{"compound": "WFe2Ni", "space_group": "P4/mmm", "method": "DFT (r2SCAN)", "ΔH_f [eV per atom]": 0.20}